Computed values

At the HSE06 level, In<sub>2</sub>AlSb<sub>3</sub> (I-4m2, No. 119) shows a computed band gap of 0.94 eV.
According to r²SCAN with the gap of HSE06, with independent particles, Pt<sub>2</sub>ThSe<sub>4</sub> (I4<sub>1</sub>/a, No. 88) has a film's extinction coefficient k at 248 nm of 1.73 and a film's refractive index n at 248 nm of 2.89.